Calculated properties

## tetragonal Na2HgSnSe4 (I-4)
r2SCAN results
formation energy: -0.76 eV per atom

## monoclinic Sb3As5Te6 (Pm)
revTPSS results
remark: doubtful: it includes the strain energy of another functional's geometry
formation energy: -0.01 eV per atom

## Ta2MoS5Se (Cm)
HSE06+D3(BJ) results
remark: doubtful: it includes the strain energy of another functional's geometry
formation energy: -1.12 eV per atom

## orthorhombic SrPtH4 (Immm)
r2SCAN results
formation energy: -0.62 eV per atom

## cubic ZrCoNiSn (F-43m)
PBEsol results
formation energy: -0.46 eV per atom

## orthorhombic Ti3InO (Cmcm)
PBEsol results
formation energy: -1.26 eV per atom

## orthorhombic B3AlNAs2P (Amm2)
PBEsol results
formation energy: -0.23 eV per atom

## orthorhombic HPN2 (P212121)
HSE06 results
remark: doubtful: it includes the strain energy of another functional's geometry
formation energy: -0.43 eV per atom

## orthorhombic Ag2HgSI2 (Cmc21)
HSE06 results
remark: doubtful: it includes the strain energy of another functional's geometry
formation energy: -0.40 eV per atom

## rhombohedral Ni3Ge2 (R-3m)
PET-OMat-S (machine-learned potential) results
formation energy: -0.30 eV per atom

## tetragonal RhPtAg (P4/nmm)
WC results
remark: doubtful: it includes the strain energy of another functional's geometry
formation energy: 0.00 eV per atom

## hexagonal Ba2Al (P-62m)
LDA results
remark: doubtful: it includes the strain energy of another functional's geometry
formation energy: -0.03 eV per atom

## monoclinic HfTaW2Si4C8 (Cm)
r2SCAN results
remark: doubtful: it includes the strain energy of another functional's geometry
formation energy: 0.02 eV per atom

## Cu4SiGeS6 (P1)
HSE06 results
formation energy: -0.50 eV per atom

## L12 Pt3In
PBEsol results
formation energy: -0.37 eV per atom

## monoclinic Cd3MgZn2Se5Te (Cm)
AM05 results
remark: doubtful: it includes the strain energy of another functional's geometry
formation energy: -0.63 eV per atom